First-principles data

| Crystal | Symmetry | System | Method | Remark | Result |
|---|---|---|---|---|---|
| CMo$_2$N$_2$Ta | P$\bar{6}$m2 | - | optB88-vdW | doubtful: it includes the strain energy of another functional's geometry | formation energy -0.75 eV/atom |
| AuCu$_5$Pt$_2$ | I4/mmm | palladium replacing copper (next to 8 Cu and 4 Pt), 1 in 20 | HSE | - | density of states within about 0.4 eV of the Fermi level 0.258 states/eV per atom |